Simulation summary

DFT (r2SCAN) run on Hf2Pt3Pd [P4mm], (110) face, 9.7 Å thin film finished: surface energy = 1.55 J/m²
hybrid DFT (HSE06) run on ordered Hg0.2Zn0.8Te [I-4m2], (100) face, 6.5 Å thin film finished: surface energy = 0.26 J/m²
WC run on Ba2PtAl [R3m], (11-20) face, 4.4 Å thin film finished: surface energy = 0.63 J/m²
HISS+SOC run on beta-RbSiH3, (010) face, 13.4 Å thin film (remark: doubtful: it includes the strain energy of another functional's geometry) finished: surface energy = 0.13 J/m²
hybrid DFT (HSE06) run on PdNi3In6 [P3m1], (11-20) face, 4.4 Å thin film (remark: doubtful: it includes the strain energy of another functional's geometry) finished: surface energy = 0.99 J/m²
HISS run on ZnBi2F8 [C2/m], (010) face, 7.3 Å thin film (remark: doubtful: it includes the strain energy of another functional's geometry) finished: surface energy = 0.41 J/m²
DFT (r2SCAN) run on ScCoH3 [Cmcm], (100) face, 5.2 Å thin film (remark: doubtful) finished: surface energy = 1.63 J/m²
vdW-DF3-opt2 run on WPtNi [I4mm], (100) surface, 5.4 Å film finished: surface energy = 2.76 J/m²
DFT (PBEsol) run on V4C3 [R-3m], (11-20) face, 7.2 Å thin film finished: surface energy = 3.59 J/m²
SG4 run on CdZn2S2Te [P3m1], (11-20) face, 6.1 Å thin film (remark: doubtful: it includes the strain energy of another functional's geometry) finished: surface energy = 0.32 J/m²
PET-MAD-S 1.6 (machine-learned potential) run on HfTa2Nb2 [R-3m], (10-11) surface, 11.7 Å film finished: surface energy = 2.63 J/m²
DFT (PBEsol) run on Y2Se2Te [Immm], (100) face, 8.4 Å thin film finished: surface energy = 0.82 J/m²